DD-RSH-CAM gives V_Li in LiZn(CO3)(OH) (Pmn21) (remark: further charges may be stable) a trap level Et − Ev (1+/1−) of 2.77 eV and a trap depth Ec − Et (1+/1−) of 6.26 eV. HSE06 predicts that H_i-Mg_Hf in m-hafnium dioxide has an Eb ((Mg_Hf-H_i)^{1-} from Mg_Hf^{2-} + H_i^{1+}, energy cost of separating the pair) of 1.08 eV and an Eb ((Mg_Hf-H_i)^{3-} from Mg_Hf^{2-} + H_i^{1-}, energy cost of separating the pair) of -0.25 eV.